Simulation summary

formula, space group, case, method, remark, resistivity ρ at 300 K [μΩ cm]
HfW₂C₂, R3̄m, -, PBEsol, -, 16.7
MgRuTe, F4̄3m, -, PBEsol, doubtful, 101.5
TaNbCo6, Fm-3m, +2% biaxial strain in the (110) plane, r²SCAN, -, 11.4
D022 VNi3, I4/mmm, -, r²SCAN, -, 13.6
NbRuAl₂, P4/mmm, -, PBEsol, -, 16.5
V2Nb2CN3, Amm2, -, r²SCAN, -, 32.6
TiNbC₂, P6̄m2, -, r²SCAN, -, 16.4
YTaB₄, P6/mmm, at the lattice parameters of YVB₄, PBEsol, -, 6.0
TaHf₂AlB₈, P6/mmm, -, r²SCAN, -, 13.9
TiV2C, Cmcm, -, r²SCAN, -, 48.0
Mg₂LiAg, Fm3̄m, at the lattice parameters of Mg₂PtAg, r²SCAN, -, 3.9
Ti₆Si₂P, P6̄2m, -, r²SCAN, -, 29.1